First-principles data

Compound, Case, Functional, Remark, "Shortest Mo–O distance between the molecule and an inhibitor (Mo in the molecule, O in the inhibitor) [angstrom]", Vertical distance of the precursor's Mo above the undisturbed layer's highest heavy atom [angstrom], net Bader charge on the adsorbed molecule [e]
amorphous Al2O3 with 7.2 OH per nm², "MoOF4 adsorbed on a full inhibitor layer of acetic acid (bound by AcOH + OH* → C2H3O2* + H2O; 5.4 per nm²), 1.11 nm² cell", r²SCAN+rVV10, one patch of a glass that a learned potential made; the reference layer relaxed to a lower form; the slab has a lower form, 2.26, 1.6, -0.12